First-principles data

Pr2MgIr2 (Immm, #71) | r2SCAN | calculated density: 10.06 g/cm³ | energy above the lowest-energy combination of other phases: -1 meV/atom | DOS(EF): 0.63 per eV per atom
LaMg3Ag2 (P6/mmm, #191) | r2SCAN | E_form: -0.2 eV per atom
Sn2Te3 (Pnma, #62) | r²SCAN+rVV10 | E_form: -0.2 eV per atom
Sr8Hg7CdS16 (P-1, #2) | HSEsol | volume per atom: 26 Å³/atom
lead(II) orthovanadate (P2_1/c, #14) | r2SCAN | electron polaron level depth (E_CBM − ε_pol): 1.63 eV | EST (electron): 0.63 eV
Fe47AlGe16 (I4/mmm, #139) | r2SCAN | calculated density: 8.02 g/cm³ | energy above the lowest-energy combination of other phases: 9 meV/atom | cohesive energy Ec: 4.52 eV per atom | DOS(EF): 0.40 per eV per atom
Lu2BiO2(001) surface (I4/mmm, #139) | r2SCAN | E_vac − EF: 5.3 eV
Ca2CdAs2 (Cm, #8), carbon dopant on an arsenic site | r²SCAN+rVV10, against HSE06's band edges | C defect level depth (deepest level): 0.21 eV | carbon acceptor depth relative to the valence band edge: 0.21 eV
Ba3Mg8Cd(PO4)8 (P-3, #147) | r²SCAN0 | volume per atom: 14 Å³/atom
Ca4Mn3SbO12 (P-1, #2) | r²SCAN+U | bulk elastic modulus: 176 GPa
BeGeN2 (I-42d, #122), neutral nitrogen vacancy | r2SCAN | change in total cell magnetization due to one vacancy: 1 μ_B
MgCoAl4(211) surface (Pmma, #51), spin-paired calculation | r2SCAN | E_vac − EF: 4.3 eV